When a chromium dopant on a molybdenum site (site 1 of 2) in V2Mo2S7Se (P3m1) (substitution level 1/6) is calculated with r²SCAN+D3(BJ) (remark: doubtful: it includes the strain energy of another functional's geometry), the substitution energy E_sub is 1.2 eV.
We ran GGA-PBEsol on a vanadium dopant on a niobium site in Mo4NbTa3 (P4/mmm) (substitution level 1/4) and found that its substitution energy E_sub is 0.3 eV.
We ran BEEF-vdW on Fe substituting for Ta (next to 5 Se and 1 Te) in Ta2W2Se7Te (Pm) (1 in 4) (remark: doubtful: it includes the strain energy of another functional's geometry) and found that its substitution energy E_sub is 1.8 eV.
When a lead dopant on a germanium site in Ru2HfGe (Fm-3m) (substitution level 1/8) is calculated with HSE, the substitution energy E_sub is 1.8 eV.
We ran GGA-PBEsol on Cd substituting for Fe in L10 NiFe (P4/mmm) (1 in 16) and found that its substitution energy E_sub is 1.1 eV.
When Sb substituting for Zn in Cd3ZnSSe3 (Amm2) (1 in 4) is calculated with BEEF-vdW (remark: doubtful: it includes the strain energy of another functional's geometry), the substitution energy E_sub is 2.5 eV.
We ran HSE on a bromine dopant on a tellurium site (site 2 of 2) in In4SbTe3 (I4/mmm) (substitution level 1/12) (remark: doubtful: it includes the strain energy of another functional's geometry) and found that its substitution energy E_sub is -0.3 eV.
When a vanadium dopant on a molybdenum site (site 2 of 3) in Mo3WS2Se6 (Pm) (substitution level 1/6) is calculated with GGA-PBEsol (remark: doubtful: it includes the strain energy of another functional's geometry), the substitution energy E_sub is 0.0 eV.
We ran MACE-MPA-0 (machine-learned potential) on a tin dopant on a titanium site (next to 2 C and 4 N) in HfTiCN (Pmm2) (substitution level 1/8) and found that its substitution energy E_sub is 5.4 eV.
We ran r²SCAN+SOC on an arsenic dopant on a nitrogen site in rock-salt HfN (substitution level 1/27) and found that its substitution energy E_sub is 5.2 eV.
When Sb substituting for P (site 1 of 6) in Ga7P6As (Cm) (1 in 12) is calculated with LDA (remark: doubtful: it includes the strain energy of another functional's geometry), the substitution energy E_sub is 0.8 eV.
We ran mBEEF on Sn substituting for Al in Pt3Al (Pm-3m) (1 in 8) (remark: doubtful: it includes the strain energy of another functional's geometry) and found that its substitution energy E_sub is 1.8 eV.